DFT results

compound & space group & theory & remark & electron band mass [m0] \\
\hline
BaHfAs$_2$O$_8$ & C2/m & DFT-PBEsol & doubtful & 0.50 \\